[PBEsol+D3(BJ)] Cs2PbZn2S4 [C2/m], (010) surface, 4.0 Å film: CBM depth below vacuum = 2.26 eV
[DFT-HSE06] Ra2MgF6 [I4/mmm], (100) surface, 4.1 Å film: CBM depth below vacuum = 1.44 eV
[DFT (LDA)] B4PAs2Sb [R3m], (11-20) surface, 3.4 Å film: CBM depth below vacuum = 4.28 eV
[DFT-HSE06] Si [P21/m], (010) surface, 3.8 Å film, hydrogen-capped: CBM depth below vacuum = 2.32 eV
[DFT-r2SCAN] K2OsBr6 [C2/m], (001) surface, 5.9 Å film: CBM depth below vacuum = 5.06 eV
[mBEEF] GaAl2P3 [C2221], (110) surface, 10.4 Å film: CBM depth below vacuum = 4.74 eV
[DFT-HSE06] CsAuTe, (001) thin film, about 14 Å thick, with K for the outermost Cs: CBM depth below vacuum = 2.69 eV
[mBEEF] KLiBr2 [Cmcm], (010) surface, 14.5 Å film: CBM depth below vacuum = 2.27 eV
[BEEF-vdW] Pt3NiO8, nanosheet: CBM depth below vacuum = 6.71 eV
[DFT-r2SCAN] CdZn4S4Se [I-4m2], (100) surface, 3.9 Å film: CBM depth below vacuum = 3.29 eV
[DFT-HSE06] CdS [P42/mnm], (100) surface, 10.6 Å film: CBM depth below vacuum = 4.05 eV [expt.: CdS (P63mc): electron affinity = 4.5 eV]
[r²SCAN+rVV10] CaCoF4 [I41/a], (001) surface, 8.2 Å film: CBM depth below vacuum = 3.47 eV
[DFT-HSE06] AcTlSe2 [R-3m], (11-20) surface, 9.0 Å film: CBM depth below vacuum = 2.18 eV
[DFT-HSE06] Si3Ge2Sn [I-4m2], (100) surface, 4.0 Å film, hydrogen-capped: CBM depth below vacuum = 2.95 eV
[DFT (LDA)] AlB2PAs2 [Imm2], (100) surface, 8.8 Å film: CBM depth below vacuum = 4.84 eV
[DFT (LDA)] Ga2SnI6 [R3], nanosheet, 1 layer: CBM depth below vacuum = 4.03 eV